Calculated properties

Compound, Case, Functional, Remark, Result
Ge(001)–HfO₂ interface, mean line of the regular O atoms inside the amorphous HfO2 in a stack, r2SCAN ΔSCF on HSE06 geometries, one small model of the interface, "depth of the O 1s core level below the Ge valence band maximum, calibrated using one measured XPS peak 529.55 eV"
Ru at the Σ5 (310)[001] symmetric tilt grain boundary in fcc Rh, "replacing Rh, 4.38 solute atoms per nm²", r2SCAN, -, minimum Ru-Rh internuclear distance 2.62 Å; Bader charge on the ruthenium solute 0.27 e; normal expansion relative to the clean grain boundary 0.00 Å
amorphous Ga₂O₃, "Ga atom (bonded to 6 O at 1.89 to 2.17 Å), no defects, quench #2", r2SCAN, such values missed their lab check; a learned potential made the glass, C_Q (e²qQ/h) of ⁷¹Ga -11.7 MHz; EFG asymmetry parameter η 0.49
bare (111) face of copper, "tricarbonyl(trimethylenemethane)ruthenium adsorbed on a full inhibitor layer of methanethiol (bound by MeSH → CH3S* + ½ H2; 6.1 per nm²), 1.48 nm² supercell", r2SCAN+rVV10, -, "minimum molecule–inhibitor H–H distance 2.21 Å; vertical position of the precursor's Ru atom relative to the topmost non-hydrogen atom of the unperturbed layer, positive above 3.3 Å; Bader net charge of the adsorbate -0.01 e"